First-principles data

Compound, Case, Theory, Remark, Result
tetragonal PbTiO3(100)/Bi2Te2Se(0001) junction, -, r2SCAN+rVV10, -, ideal work of separation (W_sep) 0.38 J/m^2; shortest distance across the interface 3.27 Å; interface dipole 0.49 eV
Fm-3m Pt(100) on F-43m BN(110), -, r2SCAN+rVV10, -, shortest distance across the interface 2.08 Å; interface dipole 0.35 eV
1L-WSSe (S side down) on a Mg(0001) electrode, -, r2SCAN+rVV10, -, ideal work of separation (unrelaxed) 0.535 J/m^2; vertical distance between the monolayer and the surface 2.694 Å; WF of the contact 3.894 eV; vacuum level (VL) shift due to the added sheet -0.145 eV
amorphous Ca0.7Be0.3O1 on GaN, -, r2SCAN with hybrid band edges, a learned potential made the glass, "valence band offset (VBO, barrier for holes) 1.145 eV"
"junction between Ba0.5Pb0.5Zr0.5Sn0.5O3 and BaZrO3, pseudomorphic on Ba0.5Pb0.5Zr0.5Sn0.5O3(001)", -, a dielectric-dependent hybrid + spin-orbit coupling, this method failed a lab check: barrier for electrons, conduction band offset (BaZrO3 relative to Ba0.5Pb0.5Zr0.5Sn0.5O3) 0.157 eV
Sb2Se3(101)/PbClF(001) junction, -, r2SCAN+rVV10, -, ideal work of separation (W_sep) 0.24 J/m^2; shortest distance across the interface 3.29 Å; interface dipole -0.26 eV
ZrB12/3C-SiC(110) metal-semiconductor junction, -, r2SCAN, -, interfacial energy σ 2.15 J/m^2
NdSe(100)/TmNiSb(110) junction, -, r2SCAN+rVV10, this method failed a lab check: work of separation, ideal work of separation (W_sep) 1.54 J/m^2
PtGe(101)/InGaZnO4(11-20) junction, -, r2SCAN+rVV10, this method failed a lab check: work of separation, ideal work of separation (W_sep) 1.31 J/m^2
film of NbGa3(001) on Cu2ZnGeS4(001), -, r2SCAN+rVV10 with HSE06 band edges, this method failed a lab check: a barrier's change between two metals on one substrate, barrier height ΦBn 0.17 eV; barrier height ΦBp 1.49 eV
a-SiO2 covered by RuSr, -, r2SCAN, a learned potential made the glass, "Φm,eff 2.994 eV; work function of the metal surface exposed by separating the interface 2.468 eV"
Fe-on-Ga or Fe-on-In substitutional defect at the interface of In0.5Ga0.5As on (001) InP, sheet concentration of 1.43×10¹⁴ atoms/cm², HSE06, -, "substitutional impurity energy on the indium site in the bulk region of InP, referenced to the principal interface site 0.03 eV; energy relative to the main interface site (In site, third atomic layer of InP) 0.00 eV; energy on the In site in the first atomic layer of InP relative to the main interface site 0.02 eV; substitutional impurity energy on the gallium site in the bulk region of In0.5Ga0.5As, referenced to the principal interface site 0.07 eV"
"PdSi/Si(110) metal-semiconductor junction, with segregated H", -, r2SCAN with HSE06 band edges, this method failed its lab check, barrier height ΦBn 0.60 eV; barrier height ΦBp 0.52 eV
InSe(0001) (P-6m2)/CaGa2As2(20-25) junction, -, r2SCAN+rVV10, -, ideal work of separation (W_sep) 0.29 J/m^2; shortest distance across the interface 2.72 Å; interface dipole 0.67 eV
orthorhombic perovskite BaTiO3(010)/LaFeO3(100) heterointerface, -, r2SCAN+rVV10 with HSE06 band edges, -, valence band offset (BaTiO3 relative to LaFeO3) -0.78 eV; conduction band offset (BaTiO3 relative to LaFeO3) -0.92 eV
Mg substituting for Ge or Si at the Si0.75Ge0.25/Si(001) heterointerface, sheet concentration of 1.69×10¹⁴ atoms/cm², r2SCAN, the alloy is an ordered stand-in, ΔE_seg (bulk Si → interface) -0.25 eV; bulk-to-interface segregation energy ΔE_seg (Si0.75Ge0.25 bulk reference) 0.06 eV; partition energy ΔE_part (Si0.75Ge0.25 − Si) -0.31 eV
"Y3Si5/Si(100) metal-semiconductor junction, with segregated Sb", -, r2SCAN, -, interfacial energy σ 0.99 J/m^2
a-Ga0.7Al0.3O1.09N0.27/GaN stack, -, dielectric-dependent PBE0, a learned potential made the glass, computed gate dielectric bandgap 4.340 eV
"a-HfO2 covered by crystalline Hf3YC4, with 4.5 interfacial O atoms per nm²", -, r2SCAN, a learned potential made the glass, work function of the metal surface exposed by separating the interface 4.545 eV
CaSb2O6(10-11)/ZnO(10-10) heterointerface, -, r2SCAN+rVV10 with HSE06 band edges, -, valence band offset (CaSb2O6 relative to ZnO) -1.49 eV; conduction band offset (CaSb2O6 relative to ZnO) 0.79 eV
"NiSi2 on Si(111), with segregated Pd", -, r2SCAN with HSE06 band edges, this method failed its lab check, barrier height ΦBn 0.69 eV; barrier height ΦBp 0.43 eV
ZrTe(10-10)/ZrSiSe(001) junction, -, r2SCAN+rVV10, -, ideal work of separation (W_sep) 0.28 J/m^2; shortest distance across the interface 3.60 Å; interfacial contact potential -0.30 eV
a-Hf0.6Zr0.4O2/Ge stack, -, r2SCAN, a learned potential made the glass; this method failed its lab check, insulator mass density ρ 7.466 g cm⁻³; gate dielectric optical permittivity ε_opt 4.256
VB on ZnO(0001), -, r2SCAN, -, interfacial energy σ -0.59 J/m^2
"junction between K0.5Na0.5Ta0.5Nb0.5O3 and KTa0.5Sb0.5O3, pseudomorphic on KTa0.5Sb0.5O3(001)", -, a dielectric-dependent hybrid + spin-orbit coupling, this method failed a lab check: barrier for electrons, conduction band offset (KTa0.5Sb0.5O3 relative to K0.5Na0.5Ta0.5Nb0.5O3) 1.181 eV
Bi3Se4(0001)/KAgO(211) junction, -, r2SCAN+rVV10, this method failed a lab check: work of separation, ideal work of separation (W_sep) 0.17 J/m^2
YAg(111)/Ba5Nb4O15(0001) junction, -, r2SCAN+rVV10, -, shortest distance across the interface 2.14 Å; interface dipole 0.24 eV
CuTe(001)/FeAl6(111) junction, -, r2SCAN+rVV10, -, ideal work of separation (W_sep) 0.51 J/m^2; shortest distance across the interface 2.62 Å; interfacial contact potential 0.09 eV
CdP2(100)/Cu3TaTe4(100) junction, -, r2SCAN+rVV10, -, ideal work of separation (W_sep) 0.67 J/m^2; shortest distance across the interface 2.21 Å; interface dipole 0.36 eV
film of TaO2(110) on Zn3Mo2O9(10-2), -, r2SCAN+rVV10 with HSE06 band edges, this method failed a lab check: a barrier's change between two metals on one substrate, barrier height ΦBn 0.88 eV; barrier height ΦBp 3.53 eV
WSi2(001)/MgAl2O4(110) junction, -, r2SCAN+rVV10, this method failed a lab check: work of separation, ideal work of separation (W_sep) 1.84 J/m^2
LaZn5 on 6H-SiC(0001), -, r2SCAN, -, interfacial energy σ 1.72 J/m^2